TaWMoN3 in P3m1, Hf substituting for W, 1 in 4
functional: GGA-PBEsol
remark: doubtful
substitution energy: -3.70 eV

trigonal Mo1 Nb1 Se2 Te2 in P3m1, substitutional vanadium on the Mo site, 1 out of 4
functional: rev-vdW-DF2
substitution energy: 0.00 eV

orthorhombic Cd1 Te1 in Imm2, substitutional Sb on the Te site (Sb_Te), +1% biaxial strain in the (110) plane, 1/16 doping
functional: SevenNet-0 (machine-learned potential)
substitution energy: 0.78 eV

SnGeSeTe in R3m, S substituting for Te, 1 in 7
functional: PET-MAD-S 1.6 (machine-learned potential)
substitution energy: -0.21 eV

half-Heusler TaRuSb, substitutional Mo on the Ta site (Mo_Ta), 1 out of 8
functional: SevenNet-l3i5 (machine-learned potential)
substitution energy: 1.37 eV

trigonal H3 Li2 Rb1 in P3̄m1, substitutional Cd on the Li site (Cd_Li), 1 out of 8
functional: r²SCAN
substitution energy: 2.12 eV

trigonal Al1 Ga2 P3 in P3m1, substitutional Zn on the Ga site (Zn_Ga) (site 1 of 2), 1 out of 8
functional: GGA-PBEsol
substitution energy: 1.00 eV

WMo3Se3Te5 in P3m1, As substituting for Te (site 1 of 5), 1 in 15
functional: MACE-MPA-0 (machine-learned potential)
remark: doubtful: it includes the strain energy of another functional's geometry
substitution energy: 0.50 eV

orthorhombic Al1 As2 Ga1 In2 P2 in Fmm2, substitutional Fe on the Al site (Fe_Al), 1 out of 4
functional: AM05
remark: doubtful: it includes the strain energy of another functional's geometry
substitution energy: 2.27 eV

monoclinic ordered Al₁.₅Ga₀.₅O₃ in Cm, substitutional H on the O site (H_O) (site 3 of 6), 1 out of 24
functional: SevenNet-0 (machine-learned potential)
substitution energy: 4.88 eV

monoclinic Ag1 Al3 in C2/m, substitutional Cd on the Ag site (Cd_Ag), 1 out of 9
functional: PET-MAD-S 1.6 (machine-learned potential)
substitution energy: 0.33 eV

tetragonal scheelite BiVO₄ in I4₁/a, substitutional Pb on the Bi site (Pb_Bi), 1 out of 4
functional: PET-OMAD-S (machine-learned potential)
substitution energy: 1.23 eV

trigonal Br1 P1 Ti1 in P3m1, substitutional Si on the P site (Si_P), 1 out of 9
functional: LDA
remark: doubtful: it includes the strain energy of another functional's geometry
substitution energy: 2.11 eV

cubic Ge3 N4 in I4̄3d, substitutional B on the Ge site (B_Ge), 1 out of 12
functional: revPBE
remark: doubtful: it includes the strain energy of another functional's geometry
substitution energy: 0.19 eV

tetragonal ordered AlSb₀.₅As₀.₅ in P4̄m2, substitutional Se on the As site (Se_As), 1 out of 8
functional: vdW-DF-cx
remark: doubtful: it includes the strain energy of another functional's geometry
substitution energy: 0.45 eV

TaWMo3P5 in P3m1, As substituting for P (site 4 of 5), 1 in 20
functional: LDA
substitution energy: 1.00 eV

rhombohedral Al5 Ga1 N6 in R3, substitutional Mg on the Al site (Mg_Al) (site 3 of 3), 1 out of 20
functional: SevenNet-l3i5 (machine-learned potential)
substitution energy: 2.64 eV

Te2 W1, substitutional Sc on the W site (Sc_W) in a sheet, 1 out of 12
functional: RPBE
remark: doubtful: it includes the strain energy of another functional's geometry
substitution energy: -0.97 eV

trigonal Ga2 In1 N3 in P3m1, substitutional Pb on the In site (Pb_In) (site 2 of 2), 1 out of 6
functional: GGA-PBE
substitution energy: 2.24 eV

rhombohedral C5 Hf8 in R3̄m, substitutional Ti on the Hf site (Ti_Hf) (3-fold site), 1 out of 16
functional: GGA-PBEsol
remark: doubtful: it includes the strain energy of another functional's geometry
substitution energy: 0.12 eV

Mg4Ag3Au in Im-3m, Cd substituting for Mg, 1 in 16
functional: GGA-PBEsol
substitution energy: 0.40 eV

chalcopyrite CdGeP₂ in I4̄2d, substitutional Mg on the Cd site (Mg_Cd), 1 out of 8
functional: PBEsol+D3
remark: doubtful: it includes the strain energy of another functional's geometry
substitution energy: -0.85 eV

rhombohedral Ga1 In1 O4 Zn1 in R3m, substitutional Ge on the Ga site (Ge_Ga), 1 out of 4
functional: r²SCAN
remark: doubtful: it includes the strain energy of another functional's geometry
substitution energy: 2.13 eV

cubic Ag₂O in Pn3̄m, substitutional N on the O site (N_O), 1 out of 8
functional: GGA-PBE
remark: doubtful: it includes the strain energy of another functional's geometry
substitution energy: 2.92 eV